DFT results

With DD-r²SCAN, we obtain for the complex formed by Zn on the In site and interstitial H in cubic In2O3 (on the In site with 6 O neighbours at a mean 2.19 Å, net spin 1 μB at charge +1 and 0 μB at charge 0, in a metastable form at charge +1) (remark: the carrier changes its orbital on the way; the host also self-traps holes; such barriers missed their lab check, and real ones can be far lower) a Marcus capture barrier (hole capture at charge 0) of 0.01 eV.

Calculations on the complex formed by Al on the Sc site and Zr on the Sc site in bixbyite Sc2O3 (in its lowest form at each charge) with r2SCAN (remark: not checked against measurements) yield a lowest principal value of the elastic dipole (positive if it expands the crystal) (charge +1, Fermi level at the valence band top) of -8.0 eV, a middle principal value of the elastic dipole (positive if it expands the crystal) (charge +1, Fermi level at the valence band top) of -7.7 eV and a highest principal value of the elastic dipole (positive if it expands the crystal) (charge +1, Fermi level at the valence band top) of -6.6 eV.